## dissociation step *CCHCHC(C)C → *CCHCHCC + *C on the (0001) facet of Ru
RPBE//rev-vdW-DF2 results
remark: not checked against measurements
reaction energy with each species adsorbed separately: -0.24 eV

## gaseous (tert-butylimido)tris(diethylamido)niobium (Nb(NtBu)(NEt2)3), N atom (bonded to C and Nb), isolated gas-phase molecule
r2SCAN on r2SCAN+rVV10 geometries results
initial-state Bader charge of N (no core hole): -1.27 e
Bader atomic charge q(N) in the core-hole final state, hole charge counted: -1.14 e

## the gas-phase dissociation AlBr3(C2H4) → AlBr3 + C2H4
CCSD(T)//ωB97X-D3(BJ) results
remark: not checked against measurements
ΔE_diss(0 K): 0.47 eV

## reaction SiH3N(C(CH3)(NCH3))(CH3)* → Me-amd* + SiH3* on Sc/Si-terminated ScSi(010) (axes c < a < b), Me-amd: N,N'-dimethylacetamidinate
optB88-vdW//rev-vdW-DF2 results
remark: not checked against measurements; the program warned about an electronic state
reaction energy with each species adsorbed separately: -0.95 eV

## gas-phase dissociation MoCpCl(CO) → MoCpCl + CO
PBE0-D3(BJ)//ωB97X-D3(BJ) results
remark: not checked against measurements
ΔE_diss(0 K): 1.56 eV

## a-Si3N4 surface bearing 4.3 NH2 groups and 4.3 NH groups per nm², reaction N-H* + MoCl5 → N-MoCl4* + HCl at a full inhibitor layer of benzenethiol (bound by PhSH + NH2* → C6H5S* + NH3; 3.4 per nm²), less one molecule per cell,, 1.16 nm² supercell
HSE06-D3(BJ)//r2SCAN+rVV10 results
remark: not checked against measurements; its edge-sharing tetrahedra may be unusually reactive; one patch of a glass that a learned potential made; the slab has a lower form
reaction energy including product desorption, relative to the separated reactants: -1.54 eV

## the gas-phase dissociation AlMe2(tBu)⁺ → AlMe2⁺ + tBu
ωB97M-V//ωB97X-D3(BJ) results
remark: not checked against measurements
0 K dissociation energy: 1.39 eV

## wurtzite Al0.75Sc0.25N alloyed with Si at 8.33% of the metal sites and C at 8.33% of the non-metal sites, stress-free, Al32Sc12Si4C4N44 SQS supercell, one configuration
HSE results
remark: this method missed its lab check
computed band gap (counting any defect levels): 3.64 eV

## gas-phase EI fragmentation pathway TiF2(NH3) + e⁻ → [TiF2]⁺ + NH3 + 2e⁻
r2SCAN-D4//ωB97X-D3(BJ) results
remark: not checked against measurements
thermochemical threshold Eth(0 K): 9.05 eV

## gas-phase formation of SiCl3N(CH3)2 and HCl from SiCl4 and HN(CH3)2 by protonolysis
r2SCAN-D4//ωB97X-D3(BJ) results
remark: the same calculation in ωB97M-V missed its lab check on activation energies
H(TS) − H(separated reactants) at 298 K on the singlet (S = 0) surface: 27.9 kJ/mol

## hexagonal gallium nitride, Pt_Ga, charge 0, spin 3/2, about C3v symmetry, nucleus: Ga with 4 N at 1.94 to 1.95 Å, 3.22 Å from the atom with the most spin, mean of 3 alike
DD-PBE0 on HSE06 geometries results
remark: the isotropic part lacks core polarization
A_iso(⁶⁹Ga): -2.11 MHz
⁶⁹Ga anisotropic hyperfine parameter b (A∥ = a + 2b): 0.85 MHz

## gaseous Ni(MeCp)(allyl), name: (allyl)(methylcyclopentadienyl)nickel
binary-encounter-Bethe (BEB) theory on Hartree-Fock orbitals with an ωB97M-V threshold results
remark: not checked against measurements; its ionization threshold is unsure; Hartree-Fock's electronic state may differ from DFT's
rate coefficient for ionization by electron impact (Maxwell–Boltzmann distribution, k_BT_e = 2 eV): 1.3e-15 m³/s
rate coefficient for ionization by electron impact (Maxwell–Boltzmann distribution, k_BT_e = 3 eV): 6.8e-15 m³/s
rate coefficient for ionization by electron impact (Maxwell–Boltzmann distribution, k_BT_e = 5 eV): 3.4e-14 m³/s
rate coefficient for ionization by electron impact (Maxwell–Boltzmann distribution, k_BT_e = 10 eV): 1.5e-13 m³/s

## single Na atom on unsupported 1H-phase MoTe2 monolayer with one Mo atom removed
rev-vdW-DF2 on r2SCAN+rVV10 geometries results
remark: the same calculation in r2SCAN+rVV10 missed its lab check
adsorption energy at the most stable site, relative to the isolated atom (positive = bound): 1.77 eV
penetration transition-state energy vs. free atom: -0.46 eV
ΔE_min (ref. adatom on pristine sheet): -0.94 eV
ΔETS for passing through the sheet (ref. adatom on pristine sheet): 0.37 eV

## gas-phase formation of GeHCl3 and SiCl(CH3)3 from GeCl4 and SiH(CH3)3 via ligand exchange
ωB97X-D3(BJ) results
interatomic distance R(Si-Cl) of the newly created bond in the second product: 2.08 Å
MBO of the newly formed Si–Cl bond in product 2: 1.09
Hirshfeld charge on Si in the second product: 0.39 e

## H-covered 4H-SiC(0001), reaction H(g) + H* → H2(g) (abstraction by a radical) at a surface Si atom, 0.98 nm² cell
RPBE//r2SCAN+rVV10 results
remark: not checked against measurements
ΔE_ads before reaction (negative if bound): 0.07 eV
E_rxn (separated products vs. separated reactants): -0.87 eV
reaction energy to the adsorbed product state, referenced to the separated reactants, before desorption: -0.87 eV
energy needed to release the adsorbed product into the gas phase: 0.00 eV

## dissociative electron ionisation of an isolated ZnF molecule into Zn⁺, neutral F and 2 outgoing electrons
CCSD(T)//ωB97X-D3(BJ) results
remark: not checked against measurements
thermochemical threshold Eth(0 K): 12.33 eV

## reaction AlH3(N(CH3)3)* → AlH2(N(CH3)3)* + H* on Ir(111) precovered with 11.6 Al per nm², surface cell area 1.03 nm²
rev-vdW-DF2 results
remark: this method missed its lab check on clean surfaces' barriers; the surface itself rearranges; an adsorbed state may be short-lived; the search may have missed a lower arrangement of the layer; no saddle, as the path falls straight to the products
Ea along the proposed path (from the adsorbed reactant): 0.01 eV

## AlCl2(OH2) → AlCl(OH2) + Cl (gas phase)
ωB97M-V//ωB97X-D3(BJ) results
remark: not checked against measurements
ΔE_diss(0 K): 3.33 eV

## the gas-phase protolysis AlF3 + HN(CH3)2 → Al(N(CH3)2)F2 + HF
ωB97X-D3(BJ) results
bond length r(Al–F) (reactant 1, reacting bond): 1.64 Å
Mayer bond order in reactant 1 of the Al–F bond involved in the reaction: 1.15
Hirshfeld atomic charge on aluminum in reactant 1: 0.86 e
length of the hydrogen–nitrogen bond that reacts in the second reactant: 1.01 Å
Mayer bond order in reactant 2 of the H–N bond involved in the reaction: 0.98

## c-indium oxide, N_i, charge +3, C2 symmetry, local vibrational mode: the 2nd highest of 3, an asymmetric O-N-O stretch
RPBE at r2SCAN's lattice results
remark: its lab check passed, but had no case like this
vibrational frequency in the harmonic approximation: 1171 cm-1

## Ti(C10H19BN)Cl3 crystal, molecular solid, space group: P21/c, formula units per primitive cell: 4
rev-vdW-DF2 results
density: 1.468 g/cm3
lattice repeat distance along the unique axis: 17.089 Å

## one Zr atom on free-standing monolayer h-BN with a single B vacancy whose 3 rim atoms are replaced by O
rev-vdW-DF2 on r2SCAN+rVV10 geometries results
remark: not checked against measurements; a trap on the path costs more to leave; the highest hop lies on one face, not in the crossing; assumes that the spin changes freely
out-of-plane migration barrier through the layer from the landing site: 0.85 eV

## amorphous 1:2:1 indium-gallium-zinc oxide, O atom (bonded to 1 Ga and 2 Zn; 2.96 Å from the defect) at interstitial H (charge -1; as a hydroxyl; nearest metals Ga at 2.5 Å, Ga at 2.6 Å, Ga at 2.6 Å, In at 2.7 Å and Ga at 3.4 Å)
HSE06 on r2SCAN geometries results
remark: such values missed their lab check; a learned potential made the glass; metals trap two of the electrons, and in HSE06 such forms are almost never as stable as charge +1; includes a lasting rearrangement of the glass
C_Q (e²qQ/h) of ¹⁷O: 5.09 MHz

## amorphous SiO2 with 4.1×10¹⁴ OH/cm², trimethylaluminium adsorbed on a full inhibitor layer of (dimethylamino)trimethylsilane (bound by SiMe3(NMe2) + H* → SiC3H9* + C2H7N; 2.8 per nm²), 1.45 nm² surface unit cell, gas-phase pressure of 10 Pa
transition-state theory on optB88-vdW//r2SCAN+rVV10 results
remark: not checked against measurements; one patch of a glass that a learned potential made; the slab has a lower form; with estimated vibrations
log10 of the equilibrium fractional coverage of the molecular (non-dissociated) precursor state at 250 °C, ignoring its reactions: -6.0